Computed values

compound; symmetry; theory; result
S4 Se4 Ti3 Zr1; Cm; r2SCAN+D3(BJ); "mean interatomic distance between zirconium and its 6 nearest neighbouring atoms 2.590 Å; mean interatomic distance between titanium and its 6 nearest neighbouring atoms 2.497 Å"
Zr2TiSe6; C2/m; HSE06+D3; mean interatomic distance between zirconium and its 6 nearest neighbouring atoms 2.671 Å
S2 Se2 Ti1 Zr1; Cm; r2SCAN+D3(BJ); "mean interatomic distance between zirconium and its 6 nearest neighbouring atoms 2.605 Å; mean interatomic distance between titanium and its 6 nearest neighbouring atoms 2.509 Å"
Sn1 Te8 Ti1 Zr2; C2/m; r2SCAN+D3(BJ); "mean interatomic distance between zirconium and its 6 nearest neighbouring atoms 2.899 Å; mean interatomic distance between tin and its 6 nearest neighbouring atoms 2.957 Å"
Na1 O6 Zr3; Cm; r2SCAN meta-GGA; mean interatomic distance between zirconium and its 6 nearest neighbouring atoms 2.144 Å
Zr2WTiTe8; C2/m; r2SCAN+rVV10; mean interatomic distance between zirconium and its 6 nearest neighbouring atoms 2.874 Å
Mg4 O12 Ti1 Zr3; P-1; HSE06 hybrid DFT; mean interatomic distance between zirconium and its 6 nearest neighbouring atoms 2.089 Å
Ge2 Mo1 V1 Zr1; Pmc21; r2SCAN meta-GGA; mean interatomic distance between zirconium and its 6 nearest neighbouring atoms 2.744 Å
C2 Hf1 Mo1 N2 Ta1 Zr1; C2/m; r2SCAN meta-GGA; "mean interatomic distance between zirconium and its 6 nearest neighbouring atoms 2.268 Å; mean interatomic distance between molybdenum and its 6 nearest neighbouring atoms 2.276 Å"
Hf1 Mo1 Se8 Zr2; C2/m; r2SCAN+rVV10; mean interatomic distance between zirconium and its 6 nearest neighbouring atoms 2.678 Å
C8 Hf1 Ta2 W4 Zr1; P-1; r2SCAN meta-GGA; mean interatomic distance between zirconium and its 6 nearest neighbouring atoms 2.285 Å
Ag2 Hf1 S8 Sc2 Zr1; C2/m; HSE06 hybrid DFT; "mean interatomic distance between zirconium and its 6 nearest neighbouring atoms 2.570 Å; mean interatomic distance between hafnium and its 6 nearest neighbouring atoms 2.546 Å"
N3 Ti2 Zr1; C2/m; r2SCAN meta-GGA; mean interatomic distance between zirconium and its 6 nearest neighbouring atoms 2.220 Å
Mn4 Se8 Ti1 Zr1; P-1; r2SCAN meta-GGA; mean interatomic distance between zirconium and its 6 nearest neighbouring atoms 2.689 Å